Simulation summary

Calculations on 1T-vanadium diselenide with vdW-DF-cx yield a D(E) averaged from about 0.4 eV below to about 0.4 eV above E_F of 0.713 states/eV per atom, a spin polarisation near the Fermi level of 20.47 % and a largest local spin magnetic moment μ_spin of 0.738 μ_B. Calculations on Ag2MgBa3 (No. 123) with r²SCAN yield a D(E) averaged from about 0.4 eV below to about 0.4 eV above E_F of 0.885 states/eV per atom. Calculations on PbTiAlSnO6 (Pm) with OFR2 yield a D(E) averaged from about 0.4 eV below to about 0.4 eV above E_F of 0.208 states/eV per atom. With HISS, we obtain for CuMn3Au8 (No. 12) a D(E) averaged from about 0.4 eV below to about 0.4 eV above E_F of 0.279 states/eV per atom, a spin polarisation near the Fermi level of -14.16 % and a largest local spin magnetic moment μ_spin of 4.574 μ_B. Calculations on SnHf2Sb3 (No. 115) with HSE03 yield a D(E) averaged from about 0.4 eV below to about 0.4 eV above E_F of 0.299 states/eV per atom. Calculations on PbSn2Ta9 (No. 12) (biaxially strained by -1.2% in the (100) plane) with GGA-PBEsol yield a D(E) averaged from about 0.4 eV below to about 0.4 eV above E_F of 0.701 states/eV per atom, an E_strained − E_unstrained of 3.218 meV atom⁻¹ and an average in-plane stress (tensile positive) of -1.883 GPa. With LDA, we obtain for epsilon-hafnium dihydride (No. 139) a D(E) averaged from about 0.4 eV below to about 0.4 eV above E_F of 0.181 states/eV per atom. With SOGGA11, we obtain for Pb2Sn2Ni (No. 71) a D(E) averaged from about 0.4 eV below to about 0.4 eV above E_F of 0.543 states/eV per atom and a highest Γ-point phonon frequency of the simulation cell of 182.5 cm⁻¹.